When Nb2Ba4O9 (#176) is calculated with r²SCAN, the enthalpy of formation is -3.1 eV per atom.

When S on O's site next to Ta on Hf's site in monoclinic HfO2 (P21/c) is calculated with PBE0 (remark: S_O–Ta_Hf(+5) may not be converged; the host may rearrange around S_O–Ta_Hf(+5); a level of S_O–Ta_Hf may be missing), the (+5/+3) charge transition level above the VBM is 1.68 eV.